TASK predicts that GeSi2As3 (Cmc21) has a calculated band-gap energy of 1.00 eV. r2SCAN predicts that NdZr3F15 (R3m) (remark: 4f levels left out) has a calculated band-gap energy of 6.75 eV.